According to DFT-LDA, SrHI3O9 (P21/c, monoclinic) has a lattice parameter a of 6.821 Å, a lattice parameter b of 15.524 Å, a cell length c of 7.149 Å and a unit-cell angle β of 93.26 degrees.